When interstitial O near the interface of amorphous Hf0.5Zr0.5O2 on amorphous SiO2 (4.0 Å into the amorphous Hf0.5Zr0.5O2 from interface 1, bonded to 3 Hf + 1 O at charge +2, bonded to 1 Hf + 1 Si at charge -2) is calculated with HISS (remark: one site in one model; the glass itself may hold the carrier; includes a wider rearrangement of the stack; the defect moves or rebonds away from this site; not converged with the cell's size; the same calculation in HSE06 missed its lab check), the E(+2/0) − EV, with EV of amorphous Hf0.5Zr0.5O2 is 0.78 eV.